hybrid DFT (HSE06) predicts that tetragonal Mn2RhH4Br (space group P-4m2) has a computed Eg of 1.20 eV.

r²SCAN+rVV10 gives monoclinic Sr2Sc2O5 (space group P2_1/c) a ρ_calc of 4.56 g/cm³, an E_compound − E_competing phases of 30 meV/atom and an atomisation energy per atom of 6.49 eV atom⁻¹.

r²SCAN+rVV10 gives rhombohedral Li2Y2Ge2Mo9O24 (space group R-3m) a magnetic moment of 0.00 μB per atom.

r²SCAN+rVV10 predicts that monoclinic KSiC11NF6 (space group Pm) has a modulus of rigidity of 61 GPa and an E of 153 GPa.